rev-vdW-DF2 run on reaction CpH* → (Cp)* + H* on Al/Ni-terminated NiAl(110) precovered with 6.4 Al(CH3) per nm², surface cell area 0.94 nm² (remark: the layer rearranges into a higher form than its reference, and a lower one may exist) finished: length of the breaking C-H bond in the transition state = 1.54 Å, ν_imag of the transition state (magnitude, slab frozen) = 647 cm⁻¹, Q_ads^TS (Bader, net) = -0.58 e, zero-point vibrational energy correction to the forward reaction barrier = -0.18 eV
r²SCAN+rVV10//rev-vdW-DF2 run on CH3CH(CH3)NCCHN on the mixed aluminum/cobalt-terminated CoAl (110) surface (remark: the same calculation in rev-vdW-DF2 missed its lab check; the energy of spin polarization is rev-vdW-DF2's; the slab's lower magnetic state isn't used) finished: ΔE_f (vs. CH4(g), NH3(g), H2(g)) = 4.84 eV
DFT (r2SCAN) run on amorphous In-Zn-O with In:Zn = 2:1, O atom (of a hydroxyl; neighbours In at 2.18 Å (which has 5 O), In at 2.30 Å (6 O), In at 2.63 Å (6 O); H at 0.978 Å; 0.98 Å from the defect) at interstitial H (charge +1; as a hydroxyl; nearest metals Zn at 2.7 Å, In at 2.7 Å, In at 2.9 Å, Zn at 3.0 Å and In at 3.2 Å) (remark: not checked against measurements; a learned potential made the glass; without the cell's charged background, about 0.2 eV higher per unit of positive charge; with the core hole its sign may differ) finished: initial-state chemical shift of the O 1s binding energy from its mean in the defect-free film = 0.69 eV, initial-state O 1s core-level binding energy shift relative to the same atom in the defect-free structure = 0.93 eV
transition-state theory on rev-vdW-DF2//r²SCAN+rVV10 run on α-cristobalite SiO2(101) surface with 4.9 single silanols/nm², etch step (*O)3SiH + HCl(g) → (*O)3SiCl + H2(g) (HCl replacing H), 1.63 nm² surface cell (remark: r2SCAN+rVV10 missed its lab check on barriers) finished: log₁₀[r(1 Torr, 25 °C)/s⁻¹] for reaction from the gas phase (r per free site) = -19.2, log₁₀[r(1 Torr, 250 °C)/s⁻¹] for reaction from the gas phase (r per free site) = -9.8, log₁₀[r(1 Torr, 600 °C)/s⁻¹] for reaction from the gas phase (r per free site) = -4.8, log10 of the forward rate constant (s⁻¹) at 25 °C, starting from the adsorbed reactant = -16.7, log10 of the forward rate constant (s⁻¹) at 250 °C, starting from the adsorbed reactant = -4.3, log10 of the forward rate constant (s⁻¹) at 600 °C, starting from the adsorbed reactant = 2.4
hybrid DFT (HSE06) run on wurtzite GaN (space group P63mc), As on Ga's site, net spin 0 μB at charge +2 and 1 μB at charge +1 (remark: one charge is never the lowest (negative U)) finished: (1+/2+) level relative to the valence band maximum = 3.01 eV, (1+/2+) level's depth below the conduction band minimum = 0.21 eV
a collision-limit estimate on PBE0-D3(BJ) run on gas-phase reaction GaMe2(NC4H8) → GaMe2 + NC4H8, NC4H8: pyrrolidino (remark: not checked against measurements) finished: upper bound on log10(k∞/s⁻¹) at 200 °C = -15.2, upper bound on log10(k∞/s⁻¹) at 300 °C = -9.2, upper bound on log10(k∞/s⁻¹) at 400 °C = -4.9
ωB97M-V//ωB97X-D3(BJ) run on gaseous GaO, name: gallium monoxide (remark: not checked against measurements) finished: ionisation energy (vertical) = 10.05 eV, AIE = 9.80 eV, vertical electron affinity EA_v = 2.52 eV, anion VDE = 2.52 eV
B2GP-PLYP-D3(BJ)//ωB97X-D3(BJ) run on the gas-phase dissociative ionization e⁻ + n-C6H14 → nBu + C2H5⁺ + 2 e⁻, parent molecule: hexane (remark: this method's mean absolute error is over its lab check's limit) finished: reaction threshold energy from thermochemistry at 0 K = 11.71 eV
scalar-relativistic MP2 run on titanium–copper neutral-atom pair in isolation, energies in the center-of-mass system, collision at zero impact parameter, lowest state found (remark: not checked against measurements) finished: distance of closest approach r_0 at E = 100 eV = 0.932 Å, distance of closest approach r_0 at E = 300 eV = 0.712 Å, distance of closest approach r_0 at E = 1000 eV = 0.516 Å, distance of closest approach r_0 at E = 3000 eV = 0.3542 Å
HSE06 on r²SCAN geometries run on amorphous indium gallium zinc oxide with an atomic ratio of In:Ga:Zn = 4:1:1, O atom (bonded to 2 In and 1 Ga at 1.82 to 2.30 Å), quenched sample no. 3, free of defects (remark: such values missed their lab check; a learned potential made the glass) finished: ¹⁷O quadrupole coupling constant (C_Q) = 4.78 MHz
rev-vdW-DF2 run on reaction Al(acac)* → Al* + acac* on Al-terminated θ-CuAl2(001) precovered with 10.9 O per nm², 1.46 nm² cell, acac: acetylacetonate (remark: the layer has a lower arrangement that the search missed; the saddle has no imaginary mode on a rigid slab; the surface itself rearranges; counts from the reactant's rearranged layer; the top may be too high, as its layer is in a higher form than the reactant's; may include a further rebuilding of the surface; the barrier may be too low, as DFT didn't follow the whole path) finished: length of the breaking Al-O bond in the transition state = 2.85 Å, Q_ads^TS (Bader, net) = 0.16 e, zero-point vibrational energy correction to the forward reaction barrier = -0.04 eV
ωB97M-V/SMD//B3LYP-D4 run on the aqueous cleavage of the Ga-P bond of Ga(OH)2(H2O)-PH2 (a cluster model of GaP) by acid hydrolysis with H3O⁺, 6 further explicit waters, etchant at 1 mol/L, hydrolysis (remark: this method missed its lab check; includes the metal's uptake of water; the metal may hold too few waters) finished: ΔE_elec of the reactant complex vs. separated reactants = -102.1 kJ mol⁻¹, electronic energy of the first transition state relative to the separated reactants (2 H transfers) = -19.9 kJ/mol, electronic energy of the intermediate relative to the separated reactants (with the bond whole and no new group other than water on the metal) = -83.5 kJ/mol, relative electronic energy of TS2 (Ga-P scission, separated reactants as zero) = -84.8 kJ mol⁻¹, relative electronic energy of the product complex (separated reactants set to zero) = -81.7 kJ mol⁻¹
HSE06 on r²SCAN geometries run on low-density amorphous InGaZnO4 (5.24 g/cm³), O atom (bonded to 1 In, 1 Ga and 1 Zn; 3.67 Å from the defect) at interstitial H (charge +1; as a hydroxyl; nearest metals In at 2.6 Å, In at 2.6 Å, In at 2.9 Å, Ga at 3.1 Å and In at 3.1 Å) (remark: such values missed their lab check; a learned potential made the glass) finished: ¹⁷O quadrupole coupling constant (C_Q) = 4.51 MHz
vdW-DF2 run on SnCl4 adsorbed on bare TiN(100), coverage 0.86 per nm², intact (remark: the same calculation in r2SCAN+rVV10 missed its lab check) finished: binding energy to the surface (negative if bound) = -5.21 eV
transition-state theory on rev-vdW-DF2//r²SCAN+rVV10 run on p(2×2) asymmetric-dimer structure of clean Si0.5Ge0.5(100), SiH3Cl adsorbed, 1.22 nm² slab cell, gas phase at 10 Pa (remark: not checked against measurements; one random arrangement of the alloy) finished: base-10 logarithm of the equilibrium fractional coverage of the intact adsorbate at 250 °C, without reactions = -7.8
RPA@PBEsol//r²SCAN+rVV10 run on hydroxyl-terminated alpha-Al2O3 (0001) (15.3 bridging OH per nm²) at a HCl coverage of 4.4 per nm², reaction HCl(g) → HCl(surface, split or whole), 1.37 nm² surface cell (remark: not checked against measurements) finished: mean ΔE_rxn from zero up to this coverage = -0.45 eV
DFT (r2SCAN) run on amorphous In-Zn-O with In:Zn = 1:2, Zn atom (bonded to 4 O; 3.87 Å from the defect) at an O vacancy holding two H (charge +2; as one H on metal and a hydroxyl; the missing O was bonded to 2 In and 2 Zn; nearest metals Zn at 1.9 Å, In at 2.0 Å, In at 2.3 Å, Zn at 3.0 Å and Zn at 3.5 Å) (remark: such values missed their lab check; a learned potential made the glass) finished: ⁶⁷Zn quadrupolar coupling constant C_Q = -6.9 MHz, quadrupolar asymmetry = 0.81
ωB97M-V//ωB97X-D3(BJ) run on gas-phase dissociative ionization e⁻ + SnH(vinyl) → SnH⁺ + C2H3 + 2 e⁻ (remark: not checked against measurements) finished: reaction threshold energy from thermochemistry at 0 K = 9.99 eV
DFT (r2SCAN) run on defect complex V_In + 2 H near the heterointerface of an amorphous HfO2 film on amorphous In3GaZn2O8, 3.2 Å deep in a-In3GaZn2O8, measured from interface 1 (remark: one site in one model; one charge is only metastable; the glass itself may hold the carrier; the passivant doesn't stay bonded at the defect; the same calculation in HSE06 missed its lab check) finished: thermodynamic transition level ε(+1/0) relative to the valence band maximum of amorphous In3GaZn2O8 = -0.18 eV, thermodynamic transition level ε(+1/-1) relative to the valence band maximum of amorphous In3GaZn2O8 = -0.12 eV
RPBE//rev-vdW-DF2 run on dissociation of adsorbed CH3NH2 into adsorbed CH3NH and H on the Al/Rh-terminated RhAl(110) surface finished: forward activation barrier from the adsorbed reactant = 1.19 eV, apparent activation energy relative to the gas-phase reactant = 0.70 eV
CCSD(T)//ωB97X-D3(BJ) run on gas-phase dissociative electron attachment e⁻ + MgCp → Mg + Cp⁻ (remark: not checked against measurements) finished: reaction threshold energy from thermochemistry at 0 K = 0.18 eV
r²SCAN ΔSCF on r²SCAN+rVV10 geometries run on clean m-HfO2(001), surface Hf atom (bonded to 6 O, and to Cl of the adsorbate; 1.2 Å below the adsorbate-free surface's top heavy atom; one of 2 alike) beside reacted BCl3 (split into BCl2 (on Hf and O) and Cl (on Hf)), adsorbed at an areal density of 0.95/nm² (remark: its lab check passed, but had no case like this; the surface is metastable, as it has a lower form; its calibration, in a metal, may not carry over; other products may be lower; less sure for a transition metal in a compound) finished: Hf 4f7/2 BE (vs. E_vac of the adsorbate-free surface, one-point calibration to experiment) = 22.21 eV
DFT (LDA) run on polar Pca2₁ orthorhombic ZrO2, coherent (nucleation-free) switching with polar-spacer role reversal, (001) film, -2% biaxial strain (remark: not checked against measurements) finished: polarisation switching barrier = 38.8 meV per formula unit, ferroelectric polarization P_s along c, half of the total reversal 2P_s = 62.0 μC cm⁻²
HSE06+rVV10 on r²SCAN+rVV10 geometries run on one Ti atom on free-standing monolayer 1T-PtSe2 with one Se vacancy in the upper face (remark: the same calculation in r2SCAN+rVV10 missed its lab check; a lower state that displaces an atom of the sheet isn't counted) finished: binding energy at the most stable site, relative to the free atom (positive = bound) = 5.96 eV
rev-vdW-DF2//r²SCAN+rVV10 run on clean MgO(100), reaction Mg* + SiF4(g) → [1 Si in Mg's place, with 2 F adsorbed]* + MgF2(g) at a top Mg atom (originally bonded to 5 O), 1.41 nm² surface cell (remark: not checked against measurements) finished: conversion-step reaction energy (negative = exothermic) = 2.17 eV
HSE06 on r²SCAN+rVV10 geometries run on slab model of the orthorhombic Pca21 Hf0.5Zr0.5O2 (001) surface (free-standing, 6 cation layers), polar axis along c, alternating Hf/Zr layers, uptake of 2 H2O per 26 Å² on each face, face polarity labels taken from the as-cut slab (remark: the same calculation in r2SCAN+rVV10 missed its lab check; the film left that phase as it relaxed, and what it became depends on the search; rough, as the bare film leaves this phase) finished: ΔE per adsorbed H2O with respect to the clean film (negative when adsorption is favored) = -1.273 eV
ωB97M-V/SMD//B3LYP-D4 run on the aqueous cleavage of the Ge-Si bond of GeH3-SiH3 (a cluster model of SiGe) by F⁻, 3 further explicit waters, etchant at 1 mol/L, direct path with no adduct (remark: this method missed its lab check; ωB97M-V's barriers for Ge and SiGe are far above those from measured etch rates) finished: gas-phase electronic contribution to the activation free energy at 25 °C = 54.6 kJ mol⁻¹, contribution of implicit solvation to the free energy of activation at 25 °C = 62.0 kJ mol⁻¹, zero-point vibrational energy (ZPVE) contribution to the Gibbs energy of activation at 25 °C = -5.2 kJ mol⁻¹, ΔH‡_thermal (25 °C, excl. ZPE) = -1.0 kJ mol⁻¹, entropy term (-TΔS) of the free energy barrier at 25 °C = 52.0 kJ mol⁻¹
PBEsol on HSE06 geometries run on SiO2 on Si(001) under 1.5% biaxial tension, model's only O atom bonded to one H and one Si in the amorphous SiO2 in a stack (remark: atoms' shifts narrowly missed their lab check; one small model of the interface) finished: initial-state contribution to the O 1s binding-energy shift, measured from the mean line inside amorphous SiO2 = -0.66 eV
RPBE//PBE0-D3(BJ) run on gas-phase reaction cyclo[CH2CHCHCH2CHCHCHCH] → cyclo[CCCH2CHCHCH2CHCH] + H2 (remark: not checked against measurements) finished: ΔH_rxn at 298 K = 200.4 kJ mol⁻¹
harmonic transition-state theory on rev-vdW-DF2 run on *BF3 → *BF2 + *F over Rh(111) (remark: this method missed its lab check on barriers) finished: base-10 logarithm of the forward reaction rate constant in s⁻¹ at 200 °C = 0.8, base-10 logarithm of the forward reaction rate constant in s⁻¹ at 300 °C = 2.7, base-10 logarithm of the forward reaction rate constant in s⁻¹ at 400 °C = 4.0, log10(k_rev/s⁻¹) at 300 °C, per site at unit coverages = 11.2, log10 of the fraction of gas-phase collisions with the surface that lead to reaction at 300 °C = -10.3
optB88-vdW//rev-vdW-DF2 run on elementary step *Al(N(CH3)2)2Br → *Al(N(CH3)2)Br + *N(CH3)2 over the Al-terminated Al3Ta (110) facet (remark: the same calculation in rev-vdW-DF2 missed its lab check) finished: forward activation barrier from the adsorbed reactant = 0.98 eV, apparent activation energy relative to the gas-phase reactant = -2.19 eV
RPBE on rescaled r²SCAN geometries run on Al1 Ru1 (space group Pm-3m, No. 221), V_Al–N complex, N coordinated by 1 Al and 4 Ru, one Ru displaced from its site onto the Al sublattice, vacancy formation energy included, N from NH3 with H2 as by-product, removed Al referenced to elemental Al (remark: not checked against measurements) finished: E_sol (no ZPE) = 4.77 eV, zero-point-corrected dissolution energy (zero-point term from r²SCAN) = 4.38 eV